With PW91, we obtain for the (001) Ni₂Cu₃ surface (C2/m, monoclinic) (5.3 Å thick layer) an E_vac − EF of 4.44 eV.
Calculations on the (001) Hf₃C₂N surface (Immm, orthorhombic) (9.7 Å thick layer) with GGA-PBEsol yield an E_vac − EF of 3.90 eV.
With r2SCAN meta-GGA, we obtain for the (010) FeNiB₂ surface (P2₁/m, monoclinic) (9.1 Å thick layer) an E_vac − EF of 5.27 eV.
Calculations on the (112̄0) Ta₂CS surface (R3̄m, rhombohedral) (14.6 Å thick layer) with GGA-PBEsol yield an E_vac − EF of 4.01 eV.
With vdW-DF, we obtain for the (010) AgBiS surface (Pnma, orthorhombic) (8.8 Å thick layer) an E_vac − EF of 4.47 eV.
Calculations on the (112̄0) TaPbSe₂ surface (P6̄m2, hexagonal) (5.2 Å thick layer) with GGA-PBEsol yield an E_vac − EF of 4.46 eV.
With GGA-PBEsol, we obtain for the (001) ordered W₀.₅Mo₀.₅ surface (P2₁/m, monoclinic) (20.5 Å thick layer) an E_vac − EF of 4.39 eV.
With DFT-LDA, we obtain for the (001) surface of α-MoSi2 (I4/mmm) (11.7 Å film) an E_vac − EF of 4.60 eV. Measurements on MoSi2 (I4/mmm) find a work function of 4.73 eV.